Calculated properties

1. reaction 3 Rh(acac)3(g) + 4/3 Si3H8(g) → Rh3Si4(s) + 9 CH3CCH(g) + 9 CH2CO(g) + 5/6 H2(g) + 9 H2O(g), acac: acetylacetonate: RPBE//rev-vdW-DF2 (remark: this method missed its lab check, putting depositions too far uphill) electronic energy of reaction 16.21 eV, ΔrG at 200 °C, pi = 1 bar for every gas -3.98 eV, ΔrG at 300 °C, pi = 1 bar for every gas -7.84 eV, ΔrG at 400 °C, pi = 1 bar for every gas -11.66 eV
2. the reaction Cu(hfac)(cod)(g) + AlH3(N(CH3)3)(g) → Cu(s) + AlH2(hfac)(g) + cod(g) + N(CH3)3(g) + 1/2 H2(g), cod: 1,5-cyclooctadiene, hfac: hexafluoroacetylacetonate: r²SCAN+rVV10//rev-vdW-DF2 (remark: this method missed its lab check, putting depositions too far uphill) electronic energy of reaction -0.90 eV, ΔrG at 200 °C, pi = 1 bar for every gas -2.07 eV, ΔrG at 300 °C, pi = 1 bar for every gas -2.29 eV, ΔrG at 400 °C, pi = 1 bar for every gas -2.51 eV
3. the reaction 3 MoO2Br2(g) + 2 Si2H6(g) → Mo(s) + 2 MoOBr3(g) + 4 SiO(g) + 6 H2(g): rev-vdW-DF2 (remark: this method missed its lab check, putting depositions too far uphill) electronic energy of reaction 5.53 eV, ΔrG at 200 °C, pi = 1 bar for every gas 0.84 eV, ΔrG at 300 °C, pi = 1 bar for every gas -0.06 eV, ΔrG at 400 °C, pi = 1 bar for every gas -0.97 eV
4. reaction 2 MoOCl4(g) + 4 SiH3Cl(g) → MoSi2(s) + MoO2Cl2(g) + 2 SiCl2(g) + 3 Cl2(g) + 6 H2(g): optB88-vdW//rev-vdW-DF2 (remark: this method missed its lab check, putting depositions too far uphill) electronic energy of reaction 7.75 eV, ΔrG at 200 °C, pi = 1 bar for every gas 3.99 eV, ΔrG at 300 °C, pi = 1 bar for every gas 3.29 eV, ΔrG at 400 °C, pi = 1 bar for every gas 2.58 eV
5. deposition of TiSi2(s) from TiBr4(g) and 6 SiH2I2(g), releasing 4 SiBrI3(g) and 6 H2(g): RPBE//rev-vdW-DF2 (remark: this method missed its lab check, putting depositions too far uphill) electronic energy of reaction 0.98 eV, ΔrG at 200 °C, pi = 1 bar for every gas -0.23 eV, ΔrG at 300 °C, pi = 1 bar for every gas -0.44 eV, ΔrG at 400 °C, pi = 1 bar for every gas -0.67 eV